trigonal PdTeSe (#156) by BLYP → theoretical band gap Eg 0.00 eV
In4PSbAs2 (Pmm2) by DFT-PBEsol → average bond length from As to its 4 closest atoms 2.647 Å
RbHg2 (Imma), (100) surface, 8.0 Å film by DFT-PBE → surface formation energy 0.44 J/m^2
trigonal Hf2TiC3 (10-10) surface (#164), t_film = 5.5 Å by DFT-PBEsol → surface formation energy 4.08 J/m^2
TiAl (Pmmm), (110) surface, 7.1 Å film by DFT-PBEsol → WF 4.33 eV
HfTi2VO8 (Cm) by DFT-r2SCAN → volume 12.5 Å³ per atom
hexagonal ordered Ge1.5Sn1.5PN3 (#174) by PET-MAD-S 1.6 (machine-learned potential) → incompressibility 89 GPa
rhombohedral ordered GaTe0.5Se0.5 (#160), Cl-for-Se substitution, ε_biaxial = -1.2%, strain plane (0001) in the ordered-cell basis, doping level 1/7 by rev-vdW-DF2 → substitution energy E_sub 0.51 eV
tetragonal NbNO (100) surface (#109), t_film = 3.9 Å by DFT-PBE → ionisation energy 6.78 eV
hexagonal Hf2ZrW3N6 (#174) by DFT-PBEsol → volume 11.5 Å³ per atom
Na4H3F (P4/mmm), (110) surface, 9.5 Å film by PET-OMat-S (machine-learned potential) → surface formation energy 0.21 J/m^2
rhombohedral Ti2Ni2AlP (#160), neutral vacant Ti site (10-fold site), 24-atom supercell, referenced to the pure elements by DFT-r2SCAN → defect formation enthalpy ΔHf 4.13 eV
GaAlP2 (Pmc21) by DFT-PBEsol → formation enthalpy -0.48 eV per atom
RbTi2CP (P4mm) by DFT (LDA) → theoretical band gap Eg 0.00 eV
monoclinic Pb2Bi2Te5 (010) surface (#8), t_film = 9.5 Å by HSE06@PBE (remark: doubtful: the step to a band edge, which was taken from another method's bands, may not hold here) → EA 4.42 eV
CoCu (P-6m2), (11-20) surface, 5.0 Å film by DFT-PBE → surface formation energy 1.90 J/m^2
WMoSi4 (C2/m) by DFT-PBEsol (remark: doubtful: it includes the strain energy of another functional's geometry) → formation enthalpy -0.52 eV per atom
tetragonal WMoC (100) surface (#119), t_film = 4.3 Å by DFT-r2SCAN → WF 4.15 eV
orthorhombic ordered Ge0.5Si0.5O2 (110) surface (#20), t_film = 10.2 Å by DFT-PBE → average nearest-neighbor distance 1.678 Å, minimum distance between any two atoms 1.641 Å
vanadium(IV) oxide(R), (001) face, t_film = 4.2 Å by WC → WF 4.57 eV; vs expt.: VO2 (P21/c): work function = 4.81 eV
rhombohedral Mg2Zn5O7 (#160), Cu-for-Zn substitution (site 5 of 5), 1 of 15 replaced by DFT-HSE06 → cell spin magnetic moment 1 Bohr magnetons, maximum local spin moment 0.758 Bohr magnetons
orthorhombic Ba2Sn (010) surface (#62), t_film = 11.1 Å by DFT-PBEsol → ionisation energy 2.49 eV
trigonal ordered Ga0.5Al0.5As (11-20) surface (#156), t_film = 10.0 Å by DFT-PBEsol → surface formation energy 0.67 J/m^2
monoclinic Pt2Au (#15) by EAM (force field) → volume 15.6 Å³ per atom